TiH [F4̄3m, No. 216] by r2SCAN+rVV10 → theoretical density 4.05 g/cc, signed distance to the hull of all other phases (positive above) 73 meV atom⁻¹, cohesive energy Ec 3.99 eV per atom, electronic DOS g(EF) 0.76 per eV per atom
PdIn2SiSe6 [P-1] by r2SCAN+rVV10 → enthalpy of formation -0.5 eV per atom
Ba₂HfReN₅ [P2₁/c, No. 14] by r²SCAN → magnetic moment 0.0 Bohr magnetons per atom
HfV2Co [Pmma] by r²SCAN → enthalpy of formation -0.2 eV per atom